First-principles data

Calculations on Heusler NbRu₂Al with DFT (LDA) (remark: without LO-TO splitting) yield a highest Γ-point phonon frequency of 314 cm-1.

With MACE-MPA-0 (machine-learned potential), we obtain for KScO₂ in R3̄m, no. 166 (-0.8% biaxial strain in the (0001) plane) a ΔE vs. the undeformed cell of 1.611 meV/atom and a mean in-plane stress σ∥ (positive = tensile) of -2.303 GPa.

Calculations on NaLiS in P6₃/mmc, no. 194 with PET-OMAD-S+D3(BJ) (machine-learned potential) yield a minimum optical phonon frequency ω_min at the Γ point (imaginary modes negative) of -52.04 cm-1.

Calculations on BiSbSe₃ in Cm, no. 8 with DFT (LDA) (remark: doubtful: it includes the strain energy of another functional's geometry) yield a ΔHf of -0.29 eV atom⁻¹.

Calculations on MgHgAsBr in P3m1 with DFT (LDA) yield a volume per atom of 29.3 Å³/atom.

With RPBE, we obtain for a 2D sheet of WNbTe₄ an electron work function of 4.87 eV.

Calculations on SnGe in P3m1, no. 156 (-2.4% uniaxial strain along [0001]) with DFT (PBEsol) yield an electronic density of states near the Fermi level (within about 0.2 eV) of 0.111 states/eV per atom and an axial stress under uniaxial loading (tensile positive) of -2.303 GPa.

Calculations on AlB₃N₄ in Imm2, no. 44 (at 4.5 GPa) with PBE+D3(BJ) yield a longest Al bond length in the first coordination shell of 1.691 angstrom and a relative volume variation of -9.162 %.

With PET-OMat-S (machine-learned potential), we obtain for SnSi₃C₄ in P3m1, no. 156 (+3% biaxial strain in the (0001) plane) a volume per atom of 12.5 Å³/atom.

With DFT (LDA), we obtain for WMoSe₃Te in P3m1, no. 156 (remark: without LO-TO splitting) a highest Γ-point phonon frequency of 344 cm-1.

With DFT (PBE), we obtain for Fe3Co2Ni in Cmmm a longest Fe bond length in the first coordination shell of 3.018 angstrom.

With DFT (PBEsol), we obtain for Sn₂AlTaO₆ in P4/mmm, no. 123 a volume per atom of 12.0 Å³/atom.

Calculations on 6H-zinc monosulfide (started as P63mc (form 2)) with SevenNet-l3i5+D3(BJ) (machine-learned potential) yield an elastic tensor component C44 of 25.22 GPa and a relative energy vs. the wurtzite polymorph of -6.02 meV/atom.

Calculations on Au₄Ag₂Pd₃Sb₃ in P3m1, no. 156 (on the lattice of Au4Cu2Pd3Sb3) with DFT (PBE) yield an electronic density of states near the Fermi level (within about 0.4 eV) of 0.471 states/eV per atom.

With DFT (LDA), we obtain for YInSc₂Al₂N₆ in C2, no. 5 (+1.6% uniaxial strain along [010], other dimensions held) a computed minimum vertical band gap of 1.847 eV.

With DFT (PBE), we obtain for V₄TiCN₄ in P3m1, no. 156 a total magnetic moment per atom of 0.08 μB per atom.